GGA-PBEsol run on alpha-CaF2, Co dopant on a Ca site (Co_Ca), 1 out of 8 finished: ΔE_sub = 7.61 eV
GGA-PBEsol run on Chevrel-phase Mo3S4, F dopant on a S site (F_S) (4-fold site), 1 out of 16 finished: ΔE_sub = -0.62 eV